Si40C44H60 model of a-SiC:H at 42 at% H, reaction Si-Si + H2S → Si-SH + H-Si of one molecule with one Si-Si bond, at the bond with the lowest transition state found / rev-vdW-DF2 on r2SCAN+rVV10 geometries (remark: barely checked against measurements; the glass is a bond-switching model; probably about 0.2 eV too low, to judge by coupled cluster on molecules) / activation energy Ea from the lowest-energy pre-reaction state at the bond 1.15 eV
Zr at the fcc Cu Σ13 (431)[-111] symmetric tilt boundary, one solute atom per 0.98 nm² / RPBE (remark: only its sign in r2SCAN was checked against measurements) / free-surface minus interface segregation energy per solute atom (Rice-Wang, negative = embrittling), with the most stable site on either fracture surface 0.64 eV
reaction Mo((CH3)3CN)(N(CH3)2)* → Mo((CH3)3CN)* + N(CH3)2* on Mo/Si-terminated tetragonal MoSi2(110) / rev-vdW-DF2 (remark: this method puts whole depositions too far uphill) / energy change of the surface reaction, each species adsorbed on its own 1.17 eV
Mg_3 on O-terminated TiN(111), O filling every site of the next N layer, unreacted with the surface / PBEsol (remark: the same calculation in r2SCAN+rVV10 missed its lab check; an idealized termination) / E_upright/heaped − E_flat 1.57 eV
WH(O)2Cl + BH3 → WH2(O)2 + BH2Cl (gas-phase ligand exchange) / ωB97X-D3(BJ) / length of the new tungsten–hydrogen bond in the first reaction product 1.73 Å / MBO of the newly formed W–H bond in product 1 0.97 / Hirshfeld stockholder charge on the first product's tungsten atom 0.78 e
amorphous In-Ga-Zn oxide (In:Ga:Zn = 2:1:1), Ga atom (bonded to 4 O; to 5 O without the defect; 2.37 Å from the defect) at an O vacancy (charge +2; the missing O was bonded to 3 In and 1 Ga; nearest metals In at 2.2 Å, In at 2.3 Å, Ga at 2.4 Å, In at 2.5 Å and In at 3.3 Å) / LAK on r2SCAN geometries (remark: such values missed their lab check; a learned potential made the glass; the sign means little, as η is near 1) / ⁷¹Ga quadrupolar coupling constant C_Q -14.4 MHz
fluorinated monoclinic HfO2(-111), with 18.3 F per nm², Cl atom (bonded to Zr, and to Hf of the surface) of intact adsorbed ZrCl4, coverage 0.76 per nm² / PBEsol ΔSCF on r2SCAN+rVV10 geometries (remark: not checked against measurements; the surface is metastable, as it has a lower form; partly dissociated, with a bond stretched by over 18%) / Cl 2p3/2 XPS chemical shift referenced to the Cl atom bonded to Zr in the free ZrCl4 molecule -1.29 eV
wurtzite GaN [P63mc], Fe–Mg defect pair (Fe_{Ga}–Mg_{Ga}), charge 0, spin 2, about Cs symmetry, nucleus: Fe with 4 N at 1.85 to 1.93 Å, part of the defect and with the most spin / r2SCAN on HSE06 geometries (remark: transition-metal guests' couplings missed their lab check; the orbital term is left out, and may be large) / isotropic ⁵⁷Fe hyperfine coupling constant A_iso -10.4 MHz / iron-57 axial hyperfine constant (A∥ − A_iso)/2 -1.47 MHz
c-SrTiO3:Mo (Pm-3m) with Mo_Ti on 12.5% of Ti sites, 2.1×10²¹ cm⁻³, periodic array of neutral dopants, at the undoped r2SCAN lattice, no spin-orbit coupling / LAK on r2SCAN geometries (remark: not checked against measurements; its carriers are neither clearly free nor bound; the conduction band edge is ill-defined) / energy change from undoped to doped crystal for the lowest majority-spin sublevel of the conduction band minimum -0.848 eV / majority-spin spectral weight of the lowest CBM sublevel 49 % / doping-induced conduction band edge shift ΔEc for the second split level from the bottom (majority spin) 0.100 eV / spectral weight of the second-lowest level into which the conduction band edge splits, majority spin 44 %
Zn-doped BAs (F-43m, 3.12% of B sites substituted, 1.1×10²¹ cm⁻³), periodic array of neutral dopants, at the undoped r2SCAN lattice, no spin-orbit coupling / HSE06 on r2SCAN geometries (remark: this method missed its lab check) / optical m* for p-type carriers 0.365 m0 / unscreened Drude plasma energy 2.08 eV
CH3C(CH2)NH2 on the Ni/Si-terminated NiSi(010) surface (b < a < c setting) / detailed balance with unit sticking on RPBE//rev-vdW-DF2 (remark: the same calculation in rev-vdW-DF2 missed its lab check on binding energies) / log10(k_des/s⁻¹) at 200 °C 7.2 / log10(k_des/s⁻¹) at 300 °C 9.3 / log10(k_des/s⁻¹) at 400 °C 10.7
the reaction SiClI2* → SiClI* + I* on Co/Si-terminated CoSi2(110) / harmonic transition-state theory on r2SCAN+rVV10//rev-vdW-DF2 (remark: the same calculation in rev-vdW-DF2 missed its lab check on barriers; the saddle has no imaginary mode on a rigid slab) / lg(k_fwd/s⁻¹) at 200 °C 12.1 / lg(k_fwd/s⁻¹) at 300 °C 12.1 / lg(k_fwd/s⁻¹) at 400 °C 12.2 / log10 of the reverse rate constant in s⁻¹ at 300 °C, per site at unit coverages 8.6